DFT results

We ran PBEsol on HSE06 geometries on the (Zr_Al + N_i) complex in wurtzite AlN (#186) (charge -1, spin 1/2, about C1 symmetry, nucleus: Al with 5 N at 1.89 to 1.97 Å, 1.89 Å from the atom with the most spin) (remark: this charge is never the stable one; the isotropic part lacks core polarization) and found that its a_iso(²⁷Al) is -20.1 MHz and its ²⁷Al anisotropic hyperfine constant b (A∥ = a + 2b) is 2.05 MHz.
When Ru_i in alpha-Al2O3 (#167) (charge +1, spin 1/2, about Ci symmetry, nucleus: Al with 6 O at 1.84 to 1.97 Å, 3.67 Å from the atom with the most spin, mean of 2 alike) is calculated with HSE (remark: the isotropic part lacks core polarization), the a_iso(²⁷Al) is 1.57 MHz and the ²⁷Al anisotropic hyperfine constant b (A∥ = a + 2b) is 0.39 MHz.